TaMnIr6 (P4/mmm), spins parallel
functional: WC
magnetic moment: 0.3 Bohr magnetons per atom

C2Ge2TaTi3 (#25)
functional: PBEsol
cell volume per atom: 14 Å³/atom